PBEsol predicts that the (001) surface of PdSn (#62) (9.4 Å thin film) has an E_vac − EF of 4.31 eV. PBEsol predicts that the (010) surface of ZrTiSi4 (#38) (5.4 Å thin film) has an average nearest-neighbor distance ⟨dNN⟩ of 2.506 angstrom, a vertical distance between the film's topmost and bottommost nuclei of 3.872 angstrom and a minimum atomic pair distance r_min of 2.381 angstrom. PBE+D3(BJ) gives Cs2Pb2IBr5 (#139) a directionally averaged hole effective mass (harmonic mean) of 0.159 m_e. rev-vdW-DF2 predicts that the (11-20) surface of hexagonal tantalum diboride (6.2 Å thin film) has a DOS near EF (about ±0.2 eV) of 0.215 states/eV per atom. PET-OMat-S (machine-learned potential) predicts that an iron substitutional on aluminum (Fe_Al) in ScAlN2 (#8) (in-plane biaxial strain of +1.5%, (10-10) orientation (pseudocubic {211}), 1-in-9 substitution) has a substitutional energy of 3.37 eV. r2SCAN gives a neutral Pa vacancy in PaBr4 (I41/amd) (30-atom cell) a total spin magnetic moment of the cell of 1 μB and a highest spin moment of any atom of 0.740 μB. PBE gives the (0001) surface of eta-TiNi3 (6.2 Å thin film) an E_vac − EF of 4.93 eV. LDA gives the (001) surface of orthorhombic TiNiSi (#62) (10.5 Å thin film) a DOS near EF (about ±0.2 eV) of 0.833 states/eV per atom. PBEsol+D3(BJ) gives a 2D sheet of MgZnBr4 (#12) (3 monolayers) an E_vac − E_VBM of 7.11 eV. PBE predicts that a sulfur substitutional on nitrogen (S_N) in 3C-aluminum nitride (1 in every 27 substituted) has a substitutional energy of 3.30 eV. PBE gives CsRbMg2Cl6 (P-6m2) a K0 of 14 GPa. revPBE predicts that the (11-20) surface of CuGaOS (#156) (5.2 Å thin film) has a DOS near EF (about ±0.2 eV) of 0.170 states/eV per atom. PBEsol predicts that the (100) surface of HZO (#4) (10.1 Å thin film) has an electron affinity χ of 3.72 eV. optB88-vdW predicts that a tungsten substitutional on zirconium (W_Zr) in B33 ZrNi (1 in every 12 substituted) has a DOS near EF (about ±0.4 eV) of 0.887 states/eV per atom. PBEsol gives Co4HfZrSi4 (#12) a DOS near EF (about ±0.2 eV) of 0.511 states/eV per atom. AM05 gives the (110) surface of Fe2CoNi (#123) (8.1 Å thin film) (remark: doubtful: the cells may differ in a second way, such as a distortion that only some of them made, so their differences needn't come from the stated change) a net spin moment of 1.98 μB per atom. GLLB-SC predicts that the (110) surface of beta-silicon carbide (d_slab = 6.2 Å, hydrogen termination) has a theoretical Eg of 4.12 eV. Measurements on bulk SiC (3C, F-43m) find a band gap of 2.4 eV (300 K). PBEsol gives an aluminum substitutional on silicon (Al_Si) in Nb4CoSi (#124) (1 in every 4 substituted) an a-axis length of 6.152 angstrom, a unit-cell parameter c of 4.974 angstrom, a doped-site bond distance d_avg, averaged over the 10 nearest neighbours of 2.671 angstrom and a relative change in mean atomic volume of 0.849 %. PBE+D3(BJ) gives a neutral Ga-on-Se antisite (site 1 of 2) in Ga4TeSe2S (P3m1) (32-atom cell) (remark: doubtful: the moment doesn't fit the electron count, so bands are partly filled on this k-mesh) a total spin magnetic moment of the cell of 0.778 μB and a highest spin moment of any atom of 0.111 μB. PBEsol predicts that a 2D sheet of Bi3SbO4Br4 (remark: doubtful) has an electron affinity χ of 4.70 eV. PET-MAD-S 1.6 (machine-learned potential) gives the (010) surface of AlBNAs (Cm) (3.9 Å film) an E_surf of 1.65 J m⁻². EAM (force field) gives L10 CuNi (P4/mmm) a G_Hill of 65.17 GPa, a Young's modulus (Voigt–Reuss–Hill average) of 171.5 GPa, a mixing energy relative to Cu and Ni in the Fm-3m structure of 22.15 meV atom⁻¹, a νH of 0.316, an aggregate compressional wave velocity VP of 5.249 km s⁻¹ and an aggregate shear-wave velocity VS of 2.724 km s⁻¹. In the lab, Cu0.5Ni0.5 (alloy, Fm-3m) shows a Young's modulus of 200 GPa (film, homogeneous annealed foil, (111) texture, in-plane, microtensile test). LAK gives HfTiVN3 (#156) a DOS near EF (about ±0.4 eV) of 0.499 states/eV per atom. HSE03 predicts that the (110) surface of YScN2 (#123) (11.7 Å thin film) has an E_vac − E_VBM of 3.61 eV.